Simulation summary

## BKO<sub>8</sub>P<sub>2</sub>Ra (#9)
r2SCAN results
heat of formation: -2.73 eV/atom

## CaGa<sub>2</sub>Sr (#63)
r2SCAN results
heat of formation: -0.48 eV/atom

## O<sub>4</sub>Pu<sub>3</sub>Te (#123)
r2SCAN results
heat of formation: -3.19 eV/atom

## Am<sub>4</sub>Cu<sub>3</sub>Ni (#6)
r2SCAN results
heat of formation: -0.10 eV/atom

## Sr2SnGe2 (Cmmm)
r2SCAN results
heat of formation: -0.63 eV/atom

## CaIn<sub>6</sub>Sn<sub>5</sub> (#71)
r2SCAN results
heat of formation: -0.04 eV/atom

## La2Mn3Ge5 (Ibam)
r2SCAN results
heat of formation: -0.52 eV/atom

## double hexagonal close-packed cerium (#194)
r2SCAN results
heat of formation: 0.07 eV/atom